Computed values

According to r2SCAN+rVV10, MoOCl4 adsorbed on a full inhibitor layer of aniline (bound by aniline → C6H6N* + ½ H2; 2.6 per nm²) on bare (110) face of molybdenum (1.54 nm² supercell) (remark: the adsorbed precursor is ionized, so this holds only at about one per cell) has a closest approach of the molecule's Cl to any inhibitor H atom of 2.27 Å, a z-position of the precursor Mo relative to the top heavy atom of the undisturbed layer of 3.4 Å and a q_Bader of the adsorbed molecule of -0.87 e.